Simulation summary

- gaseous Nb(O)H⁺, doublet, cation of: hydridooxoniobium: ωB97X-D3(BJ) Nb-O distance 1.634 Å, Nb-H distance 1.723 Å, H-Nb-O angle 100 degrees
- gaseous Nb(O)H2, name: dihydridooxoniobium: ωB97X-D3(BJ) Nb-O distance 1.670 Å, Nb-H distance (center to ligand) 1.784 Å, H-Nb-H angle 112 degrees, H-Nb-O angle 106 degrees
- TS1 structure for attack of HF on NbO(OH)2-ONbO(OH)2 (a molecular model of Nb2O5) leading to Nb–O cleavage in water, 3 further explicit waters, etchant at 1 mol/L, a path on which the metal first binds the new group; at this point: Nb-F forms and 2 H transfers: B3LYP-D4/C-PCM Nb-O distance (bond to the leaving group) 1.912 Å, magnitude of the imaginary frequency 96 cm-1, Nb-F distance (forming bond) 2.759 Å, angle between the forming bond and the bond to the leaving group 76 degrees
- gaseous NbO2Br, name: bromodioxoniobium: ωB97X-D3(BJ) Nb-O distance (center to ligand) 1.695 Å, Nb-Br distance 2.476 Å, Br-Nb-O angle 116 degrees, O-Nb-O angle 107 degrees
- transition state of the gas-phase ligand metathesis of Nb(CH3O)5 with Si2H6 yielding NbH(CH3O)4 and CH3OSiH2SiH3, on the singlet potential energy surface: ωB97X-D3(BJ) Nb-O distance (breaking bond) 2.13 Å, Nb-O Mayer bond order (breaking bond) 0.40, Si-H distance (breaking bond) 1.63 Å, Si-H Mayer bond order (breaking bond) 0.54, Nb-H distance (forming bond) 1.97 Å, Nb-H Mayer bond order (forming bond) 0.41
- gaseous NbOF3⁻, doublet, anion of: trifluorooxoniobium: ωB97X-D3(BJ) Nb-O distance 1.730 Å, shortest Nb-F distance (center to ligand) 1.948 Å, longest Nb-F distance (center to ligand) 1.975 Å, smallest F-Nb-F angle 93 degrees, largest F-Nb-F angle 133 degrees, smallest F-Nb-O angle 105 degrees
- gaseous Nb(OH)⁻, quartet, anion of: hydroxoniobium: ωB97X-D3(BJ) Nb-O distance 1.954 Å
- second reaction intermediate of Nb-O bond breaking in the wet etching of Nb2O5 by aqueous HF2⁻ (cluster model NbO(OH)2-ONbO(OH)2), 3 further explicit waters, etchant at 1 mol/L, a path on which the metal first binds the new group; at this point: with the bond whole and a new group other than water on the metal: B3LYP-D4/C-PCM Nb-O distance (bond to the leaving group) 1.947 Å